{"compound": "V₅C₂", "space_group": "C2/c", "method": "r²SCAN", "bulk resistivity at room temperature [micro-ohm cm]": 74}
{"compound": "CaB₄", "space_group": "P4/mbm", "method": "r²SCAN", "bulk resistivity at room temperature [micro-ohm cm]": 26}
{"compound": "Sc2SiBSe", "space_group": "P-6m2", "method": "GGA-PBEsol", "bulk resistivity at room temperature [micro-ohm cm]": 18}
{"compound": "cubic PrH₂", "method": "r²SCAN", "bulk resistivity at room temperature [micro-ohm cm]": 22}
{"compound": "NaPt2Be2", "space_group": "I4/mmm", "method": "r²SCAN", "bulk resistivity at room temperature [micro-ohm cm]": 21}
{"compound": "Hf2Si3", "space_group": "Pmmn", "method": "r²SCAN", "bulk resistivity at room temperature [micro-ohm cm]": 21}
{"compound": "LiAgSb", "space_group": "F4̄3m", "method": "r²SCAN", "bulk resistivity at room temperature [micro-ohm cm]": 13}
{"compound": "C15 PrNi₂", "method": "r²SCAN", "bulk resistivity at room temperature [micro-ohm cm]": 23}
{"compound": "YMg₄Cu", "space_group": "Cmmm", "method": "r²SCAN", "bulk resistivity at room temperature [micro-ohm cm]": 26}
{"compound": "Ti₂MoC₂N", "space_group": "P6₃/mmc", "method": "r²SCAN", "bulk resistivity at room temperature [micro-ohm cm]": 86}
{"compound": "DyRhGa₅", "space_group": "P4/mmm", "method": "r²SCAN", "bulk resistivity at room temperature [micro-ohm cm]": 16}
{"compound": "Ir9Si5", "space_group": "P-3m1", "method": "r²SCAN", "bulk resistivity at room temperature [micro-ohm cm]": 14}